Calculated properties

PdNi3 (R-3m), (10-10) surface, 5.2 Å film
functional: PET-OMat-S (machine-learned potential)
surface energy: 1.9 J m⁻²

(110) MgPt2Al surface (P4/mmm), 6.1 Å thick layer
functional: PET-OMat-S (machine-learned potential)
surface energy: 1.3 J m⁻²

PtCuAl3 (P3m1), (11-20) surface, 4.2 Å film
functional: DFT (r2SCAN)
surface energy: 1.4 J m⁻²

Sc2CoSi2 (C2/m), (010) surface, 5.9 Å film
functional: DFT (PBEsol)
surface energy: 2.2 J m⁻²

(100) Li2BaAs2 surface (I4/mmm), 13.5 Å thick layer
functional: TM
remark: doubtful: it includes the strain energy of another functional's geometry
surface energy: 0.9 J m⁻²

(10-10) Hf4In2BN surface (P-3m1), 14.4 Å thick layer
functional: DFT (PBEsol)
surface energy: 2.4 J m⁻²

Rh3PtAl4 (P4/mmm), (110) surface, 4.1 Å film
functional: PET-MAD-S 1.6 (machine-learned potential)
surface energy: 1.9 J m⁻²

(010) MoBiO4 surface (Pnc2), 5.4 Å thick layer
functional: DFT-LDA
remark: doubtful: it includes the strain energy of another functional's geometry
surface energy: 0.6 J m⁻²

(11-20) ordered Cd0.75Zn0.25S surface (R3m), 10.1 Å thick layer
functional: Stillinger-Weber (force field)
surface energy: 1.0 J m⁻²

(110) BaAg2SiSe2Te2 surface (Fmm2), 10.9 Å thick layer
functional: MACE-MPA-0 (machine-learned potential)
surface energy: 0.2 J m⁻²

(100) Au3GaSn surface (P21/m), 10.9 Å thick layer
functional: DFT (PBEsol)
surface energy: 0.5 J m⁻²

ZrAuGa (F-43m), (110) surface, 8.8 Å film
functional: r2SCAN+SOC
remark: doubtful: it includes the strain energy of another functional's geometry
surface energy: 1.9 J m⁻²

(110) Zr3RhN surface (Cmcm), 9.4 Å thick layer
functional: DFT (r2SCAN)
surface energy: 2.1 J m⁻²

(001) TiVSi4 surface (C2/m), 7.1 Å thick layer
functional: DFT (r2SCAN)
surface energy: 1.4 J m⁻²

(110) PtAu3 surface (Pmmm), 4.6 Å thick layer
functional: r2SCAN+SOC
surface energy: 1.1 J m⁻²

(100) Nb6VPd surface (I4/mmm), 4.6 Å thick layer
functional: optB88-vdW
remark: doubtful: it includes the strain energy of another functional's geometry
surface energy: 2.2 J m⁻²

(110) Li2CaGe surface (Fm-3m), 6.9 Å thick layer
functional: DFT-LDA
surface energy: 1.0 J m⁻²

(11-20) Ca2Mg2Cu surface (R-3m), 5.2 Å thick layer
functional: HISS
remark: doubtful: it includes the strain energy of another functional's geometry
surface energy: 0.6 J m⁻²

(10-10) InAl2P2As surface (P63mc), 3.5 Å thick layer
functional: DFT (PBEsol)
surface energy: 0.6 J m⁻²

TiBi2 (Fddd), (010) surface, 10.1 Å film
functional: DFT-LDA
surface energy: 0.9 J m⁻²

YHfIr2 (P4/mmm), (110) surface, 9.1 Å film
functional: DFT-LDA
remark: doubtful: it includes the strain energy of another functional's geometry
surface energy: 1.9 J m⁻²

(001) HfFeGe surface (P4/nmm), 18.7 Å thick layer
functional: DFT (r2SCAN)
surface energy: 1.1 J m⁻²

(110) Ba2ZnSn surface (Fm-3m), 5.8 Å thick layer
functional: DFT (PBEsol)
surface energy: 0.5 J m⁻²

(110) anti-PbCl2-type Cs2S surface, 13.5 Å thick layer
functional: DFT (r2SCAN)
surface energy: 0.2 J m⁻²

TiPdIn (P63/mmc), (10-10) surface, 12.0 Å film
functional: DFT (r2SCAN)
surface energy: 1.7 J m⁻²

YAgOSe (R-3m), (11-20) surface, 9.9 Å film
functional: SevenNet-l3i5 (machine-learned potential)
surface energy: 0.5 J m⁻²

(100) TaZn8 surface (I4/mmm), 4.1 Å thick layer
functional: DFT (PBEsol)
surface energy: 1.3 J m⁻²

(0001) Mg2Sc2Ag3 surface (R-3m), 14.2 Å thick layer
functional: HSE12s
remark: doubtful: it includes the strain energy of another functional's geometry
surface energy: 0.8 J m⁻²

(10-10) Zr6VGa2 surface (P-62m), 19.6 Å thick layer
functional: optB88-vdW
remark: doubtful: it includes the strain energy of another functional's geometry
surface energy: 1.8 J m⁻²

(110) MgZrZn2 surface (Fm-3m), 11.5 Å thick layer
functional: DFT (r2SCAN)
surface energy: 1.3 J m⁻²

(100) Sc4GeO8 surface (C2/m), 5.0 Å thick layer
functional: HSEsol
remark: doubtful: it includes the strain energy of another functional's geometry
surface energy: 1.2 J m⁻²

TlCl (Fm-3m), (001) surface, 12.7 Å film
functional: DFT-LDA
remark: doubtful: it includes the strain energy of another functional's geometry
surface energy: 0.1 J m⁻²